Simulation summary

scalar-relativistic r2SCAN predicts that a free pair of neutral oxygen and fluorine atoms (lowest-energy electronic state found) has an E_HOMO at R = 0.8 Å of -1.84 eV, an E_HOMO at R = 0.9 Å of -3.23 eV, an E_HOMO at R = 1 Å of -4.54 eV, an E_HOMO at R = 1.1 Å of -5.64 eV and an E_HOMO at R = 1.2 Å of -6.53 eV. scalar-relativistic r2SCAN gives an isolated pair of neutral Si and Ba atoms (lowest electronic state found) an E_HOMO at R = 2 Å of -3.33 eV, an E_HOMO at R = 2.2 Å of -3.11 eV and an E_HOMO at R = 2.4 Å of -2.96 eV. scalar-relativistic r2SCAN gives a free pair of neutral titanium and technetium atoms (lowest-energy electronic state found) an E_HOMO at R = 0.6 Å of -2.29 eV, an E_HOMO at R = 0.7 Å of -2.97 eV, an E_HOMO at R = 0.8 Å of -3.22 eV, an E_HOMO at R = 0.9 Å of -3.14 eV, an E_HOMO at R = 1 Å of -3.05 eV and an E_HOMO at R = 1.1 Å of -2.98 eV. scalar-relativistic r2SCAN gives an isolated pair of neutral F and V atoms (lowest electronic state found) an E_HOMO at R = 0.9 Å of -3.51 eV, an E_HOMO at R = 1 Å of -3.55 eV, an E_HOMO at R = 1.1 Å of -3.67 eV, an E_HOMO at R = 1.2 Å of -3.80 eV, an E_HOMO at R = 1.3 Å of -2.97 eV and an E_HOMO at R = 1.4 Å of -3.29 eV. scalar-relativistic r2SCAN gives an isolated pair of neutral Ti and Sn atoms (lowest electronic state found) an E_HOMO at R = 0.25 Å of -2.69 eV, an E_HOMO at R = 0.3 Å of -4.83 eV, an E_HOMO at R = 0.35 Å of -4.54 eV, an E_HOMO at R = 0.4 Å of -4.68 eV, an E_HOMO at R = 0.45 Å of -4.56 eV and an E_HOMO at R = 0.5 Å of -3.90 eV. scalar-relativistic r2SCAN gives a free pair of neutral copper and hafnium atoms (lowest-energy electronic state found) an E_HOMO at R = 1.4 Å of -3.54 eV, an E_HOMO at R = 1.5 Å of -4.11 eV, an E_HOMO at R = 1.6 Å of -4.09 eV, an E_HOMO at R = 1.8 Å of -3.63 eV, an E_HOMO at R = 2 Å of -3.72 eV and an E_HOMO at R = 2.2 Å of -3.71 eV. scalar-relativistic r2SCAN gives a free pair of neutral nickel and tantalum atoms (lowest-energy electronic state found) an E_HOMO at R = 1.4 Å of -3.89 eV, an E_HOMO at R = 1.5 Å of -3.80 eV, an E_HOMO at R = 1.6 Å of -3.71 eV, an E_HOMO at R = 1.8 Å of -3.56 eV and an E_HOMO at R = 2 Å of -3.51 eV. scalar-relativistic r2SCAN predicts that an isolated pair of neutral Ti and Ba atoms (lowest electronic state found) has an E_HOMO at R = 2.2 Å of -3.10 eV, an E_HOMO at R = 2.4 Å of -2.95 eV and an E_HOMO at R = 2.6 Å of -2.90 eV. scalar-relativistic r2SCAN gives a free pair of neutral helium and yttrium atoms (lowest-energy electronic state found) an E_HOMO at R = 0.3 Å of -4.17 eV, an E_HOMO at R = 0.35 Å of -3.98 eV, an E_HOMO at R = 0.4 Å of -3.84 eV, an E_HOMO at R = 0.45 Å of -3.64 eV, an E_HOMO at R = 0.5 Å of -3.50 eV and an E_HOMO at R = 0.6 Å of -3.31 eV. scalar-relativistic r2SCAN gives an isolated pair of neutral O and Y atoms (lowest electronic state found) an E_HOMO at R = 0.15 Å of -4.90 eV, an E_HOMO at R = 0.2 Å of -4.72 eV, an E_HOMO at R = 0.25 Å of -4.95 eV, an E_HOMO at R = 0.3 Å of -4.36 eV, an E_HOMO at R = 0.35 Å of -3.90 eV and an E_HOMO at R = 0.4 Å of -3.76 eV. scalar-relativistic r2SCAN gives an isolated pair of neutral Ar and Ga atoms (lowest electronic state found) an E_HOMO at R = 0.2 Å of -4.08 eV, an E_HOMO at R = 0.25 Å of -4.43 eV, an E_HOMO at R = 0.3 Å of -4.41 eV, an E_HOMO at R = 0.35 Å of -4.97 eV, an E_HOMO at R = 0.4 Å of -4.19 eV and an E_HOMO at R = 0.45 Å of -3.18 eV. scalar-relativistic r2SCAN gives a free pair of neutral helium and strontium atoms (lowest-energy electronic state found) an E_HOMO at R = 1.3 Å of -3.38 eV, an E_HOMO at R = 1.4 Å of -3.33 eV, an E_HOMO at R = 1.5 Å of -3.29 eV, an E_HOMO at R = 1.6 Å of -3.27 eV, an E_HOMO at R = 1.8 Å of -3.24 eV and an E_HOMO at R = 2 Å of -3.24 eV. scalar-relativistic r2SCAN gives an isolated pair of neutral Ne and Ca atoms (lowest electronic state found) an E_HOMO at R = 0.4 Å of -4.33 eV, an E_HOMO at R = 0.45 Å of -2.93 eV, an E_HOMO at R = 0.5 Å of -4.00 eV, an E_HOMO at R = 0.6 Å of -3.51 eV, an E_HOMO at R = 0.7 Å of -2.75 eV and an E_HOMO at R = 0.8 Å of -2.12 eV. scalar-relativistic r2SCAN gives a free pair of neutral chlorine and niobium atoms (lowest-energy electronic state found) an E_HOMO at R = 2 Å of -3.80 eV. scalar-relativistic r2SCAN gives a free pair of neutral neon and cesium atoms (lowest-energy electronic state found) an E_HOMO at R = 1.2 Å of -2.31 eV, an E_HOMO at R = 1.3 Å of -2.31 eV, an E_HOMO at R = 1.4 Å of -2.30 eV, an E_HOMO at R = 1.5 Å of -2.28 eV, an E_HOMO at R = 1.6 Å of -2.26 eV and an E_HOMO at R = 1.8 Å of -2.22 eV. scalar-relativistic r2SCAN gives an isolated pair of neutral He and Ir atoms (lowest electronic state found) an E_HOMO at R = 0.35 Å of -6.56 eV, an E_HOMO at R = 0.4 Å of -6.59 eV, an E_HOMO at R = 0.45 Å of -6.60 eV, an E_HOMO at R = 0.5 Å of -6.61 eV, an E_HOMO at R = 0.6 Å of -6.38 eV and an E_HOMO at R = 0.7 Å of -6.14 eV. scalar-relativistic r2SCAN gives a free pair of neutral potassium and germanium atoms (lowest-energy electronic state found) an E_HOMO at R = 0.2 Å of -4.91 eV, an E_HOMO at R = 0.25 Å of -4.37 eV, an E_HOMO at R = 0.3 Å of -4.11 eV, an E_HOMO at R = 0.35 Å of -5.10 eV, an E_HOMO at R = 0.4 Å of -4.86 eV and an E_HOMO at R = 0.45 Å of -3.36 eV. scalar-relativistic r2SCAN gives a free pair of neutral antimony and iodine atoms (lowest-energy electronic state found) an E_HOMO at R = 1.4 Å of -3.80 eV, an E_HOMO at R = 1.5 Å of -3.91 eV, an E_HOMO at R = 1.6 Å of -4.01 eV, an E_HOMO at R = 1.8 Å of -4.25 eV, an E_HOMO at R = 2 Å of -4.52 eV and an E_HOMO at R = 2.2 Å of -4.82 eV. scalar-relativistic r2SCAN gives a free pair of neutral cadmium and tellurium atoms (lowest-energy electronic state found) an E_HOMO at R = 0.35 Å of -5.52 eV, an E_HOMO at R = 0.4 Å of -5.58 eV, an E_HOMO at R = 0.45 Å of -5.66 eV, an E_HOMO at R = 0.5 Å of -5.38 eV, an E_HOMO at R = 0.6 Å of -4.00 eV and an E_HOMO at R = 0.7 Å of -3.01 eV. scalar-relativistic r2SCAN gives an isolated pair of neutral Sc and Pb atoms (lowest electronic state found) an E_HOMO at R = 0.3 Å of -4.83 eV, an E_HOMO at R = 0.35 Å of -4.52 eV, an E_HOMO at R = 0.4 Å of -2.81 eV, an E_HOMO at R = 0.45 Å of -3.15 eV, an E_HOMO at R = 0.5 Å of -2.91 eV and an E_HOMO at R = 0.6 Å of -3.28 eV. scalar-relativistic r2SCAN gives a free pair of neutral nitrogen and indium atoms (lowest-energy electronic state found) an E_HOMO at R = 1 Å of -7.10 eV, an E_HOMO at R = 1.1 Å of -7.12 eV, an E_HOMO at R = 1.2 Å of -7.00 eV, an E_HOMO at R = 1.3 Å of -6.78 eV, an E_HOMO at R = 1.4 Å of -6.51 eV and an E_HOMO at R = 1.5 Å of -6.25 eV. scalar-relativistic r2SCAN predicts that a free pair of neutral phosphorus and selenium atoms (lowest-energy electronic state found) has an E_HOMO at R = 1.8 Å of -4.25 eV and an E_HOMO at R = 2 Å of -4.78 eV. scalar-relativistic r2SCAN gives a free pair of neutral barium and lanthanum atoms (lowest-energy electronic state found) an E_HOMO at R = 2.4 Å of -2.37 eV, an E_HOMO at R = 2.6 Å of -2.42 eV and an E_HOMO at R = 2.8 Å of -2.34 eV. scalar-relativistic r2SCAN predicts that a free pair of neutral hydrogen and gold atoms (lowest-energy electronic state found) has an E_HOMO at R = 1.3 Å of -6.70 eV.